Within r²SCAN, Ba2CaWN4 in Pmmn is found to have a size of the Ca NMR quadrupolar coupling C_Q of 3.62 MHz, a highest NQR transition frequency for Ca of 0.768 MHz, a main component V_zz of the EFG tensor at W of -16.2 ×10²¹ V/m² and a W-site field-gradient asymmetry parameter of 0.22.
Within r²SCAN, intermetallic Ti₃CoZn in P2₁/m is found to have a size of the Zn NMR quadrupolar coupling C_Q of 15.4 MHz and a highest NQR transition frequency for Zn of 4.34 MHz.